First-principles data

Crystal & Space group & Case & Theory & Remark & Isotropic hyperfine interaction with the oxygen-17 nucleus [MHz] & Axial component of the ¹⁷O hyperfine tensor, (A∥ − A$_{iso}$)/2 [MHz] & Nuclear quadrupole coupling constant of ¹⁷O [MHz] & Electric field gradient asymmetry parameter & Spin density integrated over the atom's Voronoi cell [electrons] & Integrated s spin density inside the atomic PAW sphere [electrons] \\
\hline
alpha-quartz SiO2 & P3221 & interstitial B, charge +2, spin 1/2, about C1 symmetry, nucleus: O with 1 B at 1.48 Å and 2 Si at 1.77 to 1.79 Å, 1.48 Å from the atom with the most spin & HSE06 & this charge is never the stable one & -65.3 & -4.57 & 6.67 & 0.32 & 0.036 & 0.006 \\